DFT results

Crystal & Space group & Functional & Remark & Result \\
\hline
SnMo2O8 & P2/c & HSE06 & - & lattice thermal conductivity κ$_a$ at 300 K (Boltzmann transport, HSE06 hybrid functional) 6.60 W/(m K); BTE-calculated LTC along the b axis at 300 K using HSE06 5.16 W/(m K); lattice thermal conductivity along the c axis at 300 K (BTE, HSE06) 7.02 W/(m K); thermal-conductivity-weighted median phonon mean free path at 300 K from HSE06 BTE calculations 52.9 nm; average isotopically pure lattice thermal conductivity at 300 K (BTE, HSE06) 6.14 W/(m K); relative weight of the four-phonon channel in the scattering of phonons that carry heat, from HSE06-based Boltzmann transport at 300 K 5.4 % \\
SrNb$_2$O$_6$ & Pbcn, No. 60 & HSE06 & - & lattice thermal conductivity κ$_a$ at 300 K (Boltzmann transport, HSE06 hybrid functional) 2.77 W/(m K); BTE-calculated LTC along the b axis at 300 K using HSE06 2.17 W/(m K); lattice thermal conductivity along the c axis at 300 K (BTE, HSE06) 4.79 W/(m K); thermal-conductivity-weighted median phonon mean free path at 300 K from HSE06 BTE calculations 18.4 nm; average isotopically pure lattice thermal conductivity at 300 K (BTE, HSE06) 3.27 W/(m K); relative weight of the four-phonon channel in the scattering of phonons that carry heat, from HSE06-based Boltzmann transport at 300 K 6.8 % \\
DyGaO$_3$ & Pnma, No. 62 & HSE06 & - & lattice thermal conductivity κ$_a$ at 300 K (Boltzmann transport, HSE06 hybrid functional) 6.16 W/(m K); BTE-calculated LTC along the b axis at 300 K using HSE06 6.47 W/(m K); lattice thermal conductivity along the c axis at 300 K (BTE, HSE06) 6.75 W/(m K); thermal-conductivity-weighted median phonon mean free path at 300 K from HSE06 BTE calculations 49.2 nm; average isotopically pure lattice thermal conductivity at 300 K (BTE, HSE06) 6.50 W/(m K); relative weight of the four-phonon channel in the scattering of phonons that carry heat, from HSE06-based Boltzmann transport at 300 K 8.1 % \\
WMnMg₂O₆ & No. 146 & HSE06 & without scattering by spins & lattice thermal conductivity κ$_a$ at 300 K (Boltzmann transport, HSE06 hybrid functional) 5.12 W/(m K); BTE-calculated LTC along the b axis at 300 K using HSE06 5.12 W/(m K); lattice thermal conductivity along the c axis at 300 K (BTE, HSE06) 5.08 W/(m K); average isotopically pure lattice thermal conductivity at 300 K (BTE, HSE06) 5.12 W/(m K); lattice contribution to the thermal conductivity at 300 K, maximum over all directions (Boltzmann transport, HSE06) 5.12 W/(m K) \\